{"formula": "the reaction MoO2Br2* → MoO2Br* + Br* on Mo(321) precovered with 12.6 NH per nm²", "case": "1.11 nm² cell", "xc": "rev-vdW-DF2", "Mo-Br distance in the transition state (breaking bond) [Å]": 3.81, "magnitude of the transition state's imaginary frequency (rigid slab) [cm-1]": 27, "net Bader charge on the adsorbate in the transition state [e]": -1.21, "zero-point correction to the forward barrier [eV]": 0.00}